Simulation summary

## ilmenite-type zinc metatitanate in R3̄, #148, Ti-site Mo (MoTi), substituted fraction x = 1/8
DFT (r2SCAN) results
lattice constant a: 5.087 Å
lattice constant c: 13.90 Å
mean distance from the doped site to its 6 nearest neighbours: 2.028 Å
change in volume per atom: 0.849 %

## Al₃As₃B₅P₅ in P3m1, #156, Al-site Hg (HgAl) (site 2 of 3), substituted fraction x = 1/9
DFT (r2SCAN) results
lattice constant a: 3.468 Å
lattice constant c: 23.97 Å
mean distance from the doped site to its 4 nearest neighbours: 2.431 Å
change in volume per atom: 0.103 %

## molybdite (molybdic anhydride), O-site Ge (GeO) (site 1 of 3), Ge doping level: 8.33%
r²SCAN+rVV10 results
lattice constant a: 13.12 Å
lattice constant b: 3.688 Å
lattice constant c: 4.269 Å
mean distance from the doped site to its nearest neighbour: 2.155 Å
change in volume per atom: 4.336 %

## CsCl-type RhIn in Pm-3m
DFT (r2SCAN) results
lattice constant a: 3.204 Å
expt.: a = 3.2 Å (CsCl type (B2))

## MnGa2SbO8 in Cmmm, Zn substituting for Ga, 1 in 4
DFT (r2SCAN) results
lattice constant a: 6.338 Å
lattice constant b: 6.503 Å
lattice constant c: 5.987 Å
mean distance from the doped site to its 6 nearest neighbours: 2.015 Å
change in volume per atom: 0.871 %

## KNaMg2P2 in P4mm, Te substituting for P (site 2 of 2), 1 in 8
DFT (r2SCAN) results
lattice constant a: 4.439 Å
lattice constant c: 7.401 Å
mean distance from the doped site to its 4 nearest neighbours: 2.975 Å
change in volume per atom: 4.307 %

## intermetallic ScZr₅Ru₄ in P4/mmm, #123, Zr-site Na (NaZr) (site 3 of 3), substituted fraction x = 1/20
DFT (r2SCAN) results
lattice constant a: 3.275 Å
lattice constant c: 17.23 Å
mean distance from the doped site to its 8 nearest neighbours: 2.907 Å
change in volume per atom: -0.049 %

## intermetallic Sc₃CuAl₂ in P4/mmm, #123
DFT (r2SCAN) results
lattice constant a: 3.213 Å
lattice constant c: 10.80 Å
density: 3.758 g/cm³
mean distance to the nearest neighbour: 2.872 Å
mean distance from Cu to its 8 nearest neighbours: 2.791 Å